First-principles data

AuGa2SnSr(100) surface (Imm2, orthorhombic), d_slab = 8.7 Å by mBEEF -> work function 3.97 eV
NiTe (nickel(II) telluride) (R3m, rhombohedral), sheet, 3-layer-thick film by r2SCAN+rVV10+SOC -> work function 4.75 eV
HfZrS2Te2 (C2/m), sheet, 2 layers by optB88-vdW -> work function 5.10 eV
Mo6NbTa2W3(001) surface (Immm, orthorhombic), d_slab = 13.4 Å by r²SCAN -> work function 4.58 eV
BiTeSe4 (P-1), sheet, 2 layers by LDA -> work function 5.68 eV
ordered Hf0.2Ti0.8N(110) surface (I4/mmm, tetragonal), d_slab = 6.4 Å by HSE06 -> work function 2.51 eV
Al4CoNi4Ti(010) surface (Cm, monoclinic), d_slab = 6.1 Å by HSE06 -> work function 4.79 eV
Ni3Rb2S4(110) surface (Fmmm, orthorhombic), d_slab = 7.5 Å by PBEsol (remark: doubtful) -> work function 3.98 eV
GaSiZr4, (101) film, ca. 8 Å thick, in the ordered crystal's own setting, outermost Ga sites occupied by Cd by HSE06 -> work function 3.62 eV
Mg2Ru2Sn(100) surface (P4/mbm, tetragonal), d_slab = 6.6 Å by SG4 -> work function 3.80 eV
CmAs (Fm-3m), (001) surface, 11.6 Å film by HSE06 -> work function 3.90 eV
RuTi3Zn2, (101) film, around 9 Å thick, {310} surface in the parent cubic setting, substitutional Zr on the outermost Ti sites by HSE06 (remark: doubtful) -> work function 3.55 eV
Sb2SeY3(11-20) surface (P-3m1, trigonal), d_slab = 4.2 Å by r²SCAN -> work function 3.27 eV
MgZr3Ti2 (P4/mmm), (110) surface, 4.3 Å film by PBEsol -> work function 3.76 eV
GdCo2B2, (101) film, about 10 Å thick, with Ir for the outermost Co by HSE06 -> work function 5.19 eV
NbW2Mo3 (Cmmm), (010) surface, 14.2 Å film by r2SCAN+D3(BJ)-ATM -> work function 3.84 eV
AsNi5Te2, point defect P_As in a sheet, site fraction 1/4 by r2SCAN+rVV10+SOC -> work function 4.32 eV
Mo2RuNi, (100) film, about 8 Å thick ({110} on the underlying tetragonal axes) by HSE06 -> work function 4.43 eV
NSc2(001) surface (I41/amd, tetragonal), d_slab = 4.7 Å by PBEsol -> work function 2.81 eV
AuCoIn(11-20) surface (P3m1, trigonal), d_slab = 6.7 Å by HSE06 -> work function 4.40 eV
Al8Ir2Rh, (001) film, ≈11-Å-thick layer, indices in the ordered crystal's lattice basis by PBEsol -> work function 4.67 eV
Co2Fe3Pd(101) surface (P4/mmm, tetragonal), d_slab = 10.4 Å by rMS-RPBEl -> work function 4.13 eV
Ir3Mn(11-20) surface (P-6m2, hexagonal), d_slab = 6.7 Å by PBEsol (remark: doubtful) -> work function 4.74 eV
Mn5ZnGa4 (P4/mmm), (101) surface, 7.9 Å film by HSE06 -> work function 4.05 eV